We ran r2SCAN on WVO4 in No. 60 (remark: the magnetic order is undecided) and found that its maximum local magnetic moment is 1.67 Bohr magnetons, its net magnetization is 0.00 T, its magnitude of the spin polarisation of the Fermi-level density of states is 0.00 % and its E(lowest non-FM order) − E(FM) is -16 meV per magnetic atom.

When L11 NiCu in R-3m is calculated with PBEsol, the formation energy is 0.01 eV/atom.

We ran r2SCAN on Ca3TeO6 in R-3 and found that its modulus of rigidity (G) is 51 GPa and its Young's modulus is 133 GPa.

We ran r2SCAN, harmonic on ThPt in Cmcm and found that its lowest Γ-point optical phonon frequency (r2SCAN, negative if imaginary) is 61 cm⁻¹, its frequency of the top phonon branch at Γ at the r2SCAN level, ignoring LO-TO splitting is 119 cm⁻¹, its ω_min at cell-doubling q-points (r2SCAN, negative if imaginary) is 26 cm⁻¹, its r²SCAN minimum phonon frequency (negative if imaginary, otherwise set to 0) is 0 cm⁻¹, its highest phonon frequency calculated with r2SCAN is 136 cm⁻¹ and its mean vibrational frequency from the r²SCAN functional is 86 cm⁻¹.